ZrO2 (P42/nmc) by WC (remark: doubtful: it includes the strain energy of another functional's geometry) => relative energy E_rel (reference: Pca21 structure) 8.24 meV per atom
CoAsS (Pmn21), started as Pmn21 by PET-OMat-S (machine-learned potential) => relative energy E_rel (reference: Pca21 structure) 9.96 meV per atom